Simulation summary

Task: estimate the AM05 result for Cu3ScIn2O6 in C2/m.
Answer: average electron effective mass 0.59 m_e